r2SCAN run on F-modified (100) Si (2×1 reconstruction, starting termination of one H per dimer atom, 1.7 F-for-H substitutions per nm²), recoil ejection of SiF from the surface, kick along the outward normal to the group SiF as a whole, which has 3 Si-Si bonds to the surface and whose Si lies 1.51 Å below the highest atom, 1.18 nm² cell at 0 K (remark: Bader's method divides the host's own bonds unreliably) finished: atoms-in-molecules (AIM) charge on the kicked Si before the impulse = 0.77 e, pre-recoil average Bader net charge of the silicon atoms bonded to it = 0.20 e